## amorphous SiO2 between Ru(0001) electrodes with 1.1 more O per nm², Ru atom (bonded to 1 F at 2.42 Å and 9 Ru at 2.57 to 2.77 Å; bonded to the added F; in the electrode's outer plane) at F on O's site (2.4 Å into the amorphous SiO2 from the electrode's outer plane) in a stack
r2SCAN ΔSCF results
remark: atoms' shifts narrowly missed their lab check; one small model of the interface
EB^F(Ru 3d, solid) − EB^V(Ru 3d, RuO4 gas): -15.55 eV
Ru 3d core-level shift relative to the mean binding energy inside the defect-free electrode: -0.43 eV